At the PBEsol level, W on Ga's site in zinc-blende GaP (F-43m) (charge -1) (remark: from a small supercell, whose images affect the defect strongly) shows an on-site IFC of W (isotropic) of 23.3 eV/Å².
According to r2SCAN, a W dopant on a Zn site in rhombohedral ZnInGaO4 (R3m, rhombohedral) (ordered host, defect in charge state +4) has an on-site IFC of W (softest axis) of 46.2 eV/Å², a W self-force constant in the principal direction of intermediate stiffness of 64.0 eV/Å² and a largest eigenvalue of the on-site force-constant matrix of W of 64.0 eV/Å².